Pnma IrGe(011) on I4/mmm KAgO(110)
functional: r²SCAN+rVV10 with HSE06 band edges
remark: this method failed a lab check: a barrier's change between two metals on one substrate
Schottky barrier to the conduction band: 0.329 eV
Schottky barrier to the valence band: 2.63 eV

Fm-3m TiN(100) on Pbcm CaNb2O4(100)
functional: r²SCAN+rVV10 with HSE06 band edges
remark: this method failed a lab check: a barrier's change between two metals on one substrate
Schottky barrier to the conduction band: 1.21 eV
Schottky barrier to the valence band: 0.879 eV

tetragonal SrO$_2$(001) on cubic ZnAl$_2$S$_4$(100)
functional: r²SCAN+rVV10
ideal work of separation: 0.398 J/m²
minimum atom–atom distance between film and substrate: 1.88 Å
interface dipole potential: -2.23 eV

Pnma IrSi(011) on P63mc CdSe(10-10)
functional: r²SCAN+rVV10
minimum atom–atom distance between film and substrate: 2.31 Å
interface dipole potential: -0.311 eV

Ca6Sn2O (space group Fm-3m)
functional: r2SCAN
heat of formation: -1.23 eV per atom

tetragonal Ta$_2$Ni(101) on rhombohedral MgCN$_2$(01$\bar{1}$2)
functional: r²SCAN+rVV10
minimum atom–atom distance between film and substrate: 1.94 Å
interface dipole potential: 1.56 eV

Zn$_x$Cd$_{1-x}$Se (x = 0.375)/Hg$_{0.5625}$Zn$_{0.125}$Cd$_{0.1875}$Mg$_{0.125}$Se, pseudomorphic on InP(001)
functional: HSE06 + SOC
band offset CBM(Hg$_{0.5625}$Zn$_{0.125}$Cd$_{0.1875}$Mg$_{0.125}$Se) − CBM(Zn$_{0.375}$Cd$_{0.625}$Se): -0.718 eV
band offset VBM(Zn$_{0.375}$Cd$_{0.625}$Se) − VBM(Hg$_{0.5625}$Zn$_{0.125}$Cd$_{0.1875}$Mg$_{0.125}$Se): -0.257 eV
computed E$_g$(Zn$_{0.375}$Cd$_{0.625}$Se): 1.62 eV
computed E$_g$(Hg$_{0.5625}$Zn$_{0.125}$Cd$_{0.1875}$Mg$_{0.125}$Se): 0.643 eV

I41/amd TiO2(101) on Pnnm OsP2(010), fit 2
functional: r²SCAN+rVV10
ideal work of separation: 0.898 J/m²
minimum atom–atom distance between film and substrate: 1.59 Å
interface dipole potential: 0.325 eV

F-43m AlAs(110) on Fm-3m NaF(100)
functional: r²SCAN+rVV10 with HSE06 band edges
band offset VBM(AlAs) − VBM(NaF): 4.73 eV
band offset CBM(AlAs) − CBM(NaF): -2.13 eV

tetragonal Rb$_2$HgO$_2$(110) on cubic GaP(110)
functional: r²SCAN+rVV10
ideal work of separation: 0.702 J/m²
minimum atom–atom distance between film and substrate: 1.89 Å
interface dipole potential: -2.90 eV

interface between MnSi and amorphous HfSiO$_4$
functional: r2SCAN
remark: a learned potential made the glass; this method failed a lab check: effective work function on HfO₂
EWF: 4.53 eV

cubic CdTe(110) on cubic YPtSb(110)
functional: r²SCAN+rVV10
ideal work of separation: 1.33 J/m²
minimum atom–atom distance between film and substrate: 2.79 Å
interface dipole potential: 0.234 eV

orthorhombic CaB$_2$O$_4$(001) on tetragonal AlInAs$_2$(100) [zincblende (110)]
functional: r²SCAN+rVV10
ideal work of separation: 0.661 J/m²
minimum atom–atom distance between film and substrate: 1.81 Å
interface dipole potential: -1.19 eV

MgI2 on In2Se3-oct
functional: r²SCAN+rVV10
adhesion energy: 10.3 meV/Å^2
interlayer separation: 3.75 Å
interface dipole energy: -0.105 eV

α-FeSi$_2$ on top of Si(111)
functional: r²SCAN with HSE06 band edges
Schottky barrier to the conduction band: 0.685 eV
Schottky barrier to the valence band: 0.434 eV
experiment: FeSi2 on Si: Schottky barrier for electrons 0.67 eV (n-type Si)

Cmcm BaPd(010) on I-42d CuPN2(101)
functional: r²SCAN+rVV10 with HSE06 band edges
remark: this method failed a lab check: a barrier's change between two metals on one substrate
Schottky barrier to the conduction band: 2.03 eV
Schottky barrier to the valence band: 1.26 eV